Calculated properties

We ran r²SCAN on Ba2SrGe2 (space group R3) and found that its mass per unit volume is 4.41 g/cm3, its formation energy with respect to competing phases is 89 meV atom⁻¹, its atomisation energy per atom is 3.32 eV/atom and its total DOS at the Fermi energy is 0.48 per eV per atom. We ran r²SCAN on TbMn<sub>4</sub>Fe<sub>8</sub> (space group Fmm2, no. 42) and found that its mean atomic volume is 13.8 Å^3/atom.